With HSE06 ΔSCF on r2SCAN+rVV10 geometries, we obtain for a surface Mg atom (bonded to 5 O, and to F of the adsorbate; level with the adsorbate-free surface's top heavy atom; one of 4 alike) beside intact adsorbed SiF4 on clean MgO(100) surface (adsorbed at a surface density of 0.71 × 10¹⁴ per cm²) (remark: its lab check passed, but had no case like this) a core-level Mg 2p3/2 binding-energy shift (relative to the substrate's own line) of 1.01 eV.